DFT results

Calculations on YNi5Si2 [Immm] with r2SCAN yield an interband part of Im ε(ω) at a photon energy of 3 eV of 9.5 and an interband part of Im ε(ω) at a photon energy of 5 eV of 6.9.

Calculations on InSeI [P3m1, No. 156] with r²SCAN+rVV10 yield a V_zz(In) of 7.23 ×10²¹ V/m², an EFG asymmetry (In) of 0.00, an abs(C_Q) for In of 135 MHz, a highest pure quadrupole resonance frequency of indium of 22.5 MHz, a V_zz(Se) of -10.8 ×10²¹ V/m² and an EFG asymmetry (Se) of 0.00.

With r2SCAN, we obtain for LiSmGe [P-62m, No. 189] an average QTAIM atomic volume of Li of 3.8 Å3, an average QTAIM atomic volume of Sm of 21.5 Å3 and an average QTAIM atomic volume of Ge of 39.4 Å3.

Calculations on TlSrAcBr6 [P-31c] with r²SCAN+rVV10 yield a ⟨q_Bader⟩(Tl) of 0.73 e, a ⟨q_Bader⟩(Sr) of 1.59 e, a ⟨q_Bader⟩(Ac) of 2.17 e and a ⟨q_Bader⟩(Br) of -0.75 e.